DFT results

| formula | system | functional | remark | quadrupole coupling C_Q of ¹⁷O [MHz] |
|---|---|---|---|---|
| a-GaZnO (Ga:Zn = 5:1) | O atom (bonded to 3 Ga and 1 Zn; 3.76 Å from the defect) at an O vacancy (charge +2; the missing O was bonded to 2 Ga and 1 Zn; nearest metals Ga at 1.8 Å, Zn at 2.4 Å, Ga at 2.5 Å, Ga at 3.2 Å and Ga at 3.5 Å) | LAK on r²SCAN geometries | such values missed their lab check; a learned potential made the glass; the sign means little, as η is near 1 | 1.82 |
| amorphous oxide with a metal composition of In:Ga:Zn = 3:2:1 | O atom (bonded to 2 In and 1 Ga; 3.98 Å from the defect) at an O vacancy (charge +2; the missing O was bonded to 1 In, 2 Ga and 1 Zn; nearest metals Zn at 2.4 Å, Ga at 2.5 Å, In at 2.8 Å, Ga at 2.9 Å and Ga at 3.5 Å) | HSE06 on r²SCAN geometries | such values missed their lab check; a learned potential made the glass | 2.19 |